cesium platinum boride (CsPt2B2) (C2/m) by r2SCAN meta-GGA => unscreened plasma frequency 3.17 eV, root mean square (RMS) electron velocity on the Fermi surface 6.72 ×10⁵ m/s, ρ_0 × λ 33.6 ×10⁻¹⁶ Ω m², minimum unscreened plasma frequency 0.54 eV, maximum Drude plasma frequency 4.10 eV, ρ × λ (best axis) 21.1 ×10⁻¹⁶ Ω m²
K2CrPN4 (I-4) by r2SCAN meta-GGA => unscreened plasma frequency 0.65 eV, root mean square (RMS) electron velocity on the Fermi surface 1.96 ×10⁵ m/s, ρ_0 × λ 244 ×10⁻¹⁶ Ω m², minimum unscreened plasma frequency 0.43 eV, maximum Drude plasma frequency 0.73 eV, ρ × λ (best axis) 201 ×10⁻¹⁶ Ω m²
intermetallic Ba2Pd2Au (Immm) by r2SCAN meta-GGA => unscreened plasma frequency 3.20 eV, root mean square (RMS) electron velocity on the Fermi surface 4.88 ×10⁵ m/s, ρ_0 × λ 26.0 ×10⁻¹⁶ Ω m², minimum unscreened plasma frequency 2.20 eV, maximum Drude plasma frequency 3.63 eV, ρ × λ (best axis) 19.9 ×10⁻¹⁶ Ω m²
intermetallic Zr9Mo4Rh (P63/mmc) by r2SCAN meta-GGA => unscreened plasma frequency 2.13 eV, root mean square (RMS) electron velocity on the Fermi surface 2.02 ×10⁵ m/s, ρ_0 × λ 24.1 ×10⁻¹⁶ Ω m², minimum unscreened plasma frequency 2.13 eV, maximum Drude plasma frequency 2.14 eV, ρ × λ (best axis) 23.3 ×10⁻¹⁶ Ω m²
intermetallic La3AgIn12 (P4/mmm) by r2SCAN meta-GGA => unscreened plasma frequency 4.32 eV, root mean square (RMS) electron velocity on the Fermi surface 6.70 ×10⁵ m/s, ρ_0 × λ 19.1 ×10⁻¹⁶ Ω m², minimum unscreened plasma frequency 3.39 eV, maximum Drude plasma frequency 4.72 eV, ρ × λ (best axis) 16.5 ×10⁻¹⁶ Ω m²
intermetallic LaMgBi3 (Pbcm) by r²SCAN+rVV10 => unscreened plasma frequency 3.40 eV, root mean square (RMS) electron velocity on the Fermi surface 5.23 ×10⁵ m/s, ρ_0 × λ 27.7 ×10⁻¹⁶ Ω m², minimum unscreened plasma frequency 1.31 eV, maximum Drude plasma frequency 4.71 eV, ρ × λ (best axis) 17.7 ×10⁻¹⁶ Ω m²
Y2CuAl (Fm-3m) by r2SCAN meta-GGA => unscreened plasma frequency 3.10 eV, root mean square (RMS) electron velocity on the Fermi surface 3.53 ×10⁵ m/s, ρ_0 × λ 18.9 ×10⁻¹⁶ Ω m²
intermetallic ZrPdIn5 (P4/mmm) by r2SCAN meta-GGA => unscreened plasma frequency 4.80 eV, root mean square (RMS) electron velocity on the Fermi surface 7.09 ×10⁵ m/s, ρ_0 × λ 16.3 ×10⁻¹⁶ Ω m², minimum unscreened plasma frequency 3.41 eV, maximum Drude plasma frequency 5.36 eV, ρ × λ (best axis) 13.5 ×10⁻¹⁶ Ω m²